Simulation summary

r2SCAN on a learned potential's paths gives O diffusion via vacancies in Y5Ge3O [P6_3/mcm, No. 193] (path: the easiest) a diffusion barrier of 1.87 eV.
r2SCAN with HSE06 band edges gives antisite Zn on the Cd sublattice in CdZn2S3 [Cc, No. 9] (in the growth limit that most favours this defect) an E_form (EF at midgap) of 0.03 eV.
r2SCAN+rVV10 predicts that Bi2TeS2 [R-3m] has an area-normalized exfoliation energy of 17.9 meV/Å², an exfoliation energy of 54 meV per atom, a monolayer E_vac − E_VBM of 6.49 eV and an E_vac − E_CBM (monolayer) of 4.80 eV.
r2SCAN with HSE06 band edges gives the N self-interstitial in Ge2ON2 [Cmc2_1, No. 36] (remark: further charges may be stable) a ZPL energy for electron capture by the +1 charge state of 3.26 eV, a relaxation energy E_rel (electron capture, initial charge +1) of 1.63 eV, an emission maximum assuming radiative electron capture by a center of charge +1 of 1.63 eV and a PL band width W(300 K) for electron capture by the +1 state of 0.88 eV.